Simulation summary

The reaction Sn-O + HBr → Sn-Br + H-O of one molecule with one Sn-O bond in SnO2 in the amorphous state (reaction product for a single bond of length 2.04 Å selected for low TS energy, target Sn bound to 6 O, departing O bound to 3 Sn at 100° and 121° from the bond) was studied in r2SCAN+rVV10 (remark: a learned potential made the glass; other bonds change too; the molecule splits at another bond first; the attacked bond doesn't fully break), where its Bader charge on Sn at the site of attack equals 2.45 e, its AIM charge on the departing oxygen atom equals -1.28 e, its atoms-in-molecules (AIM) net charge of the molecule's bromine equals -0.45 e and its Bader charge on the transferred H atom equals 0.66 e.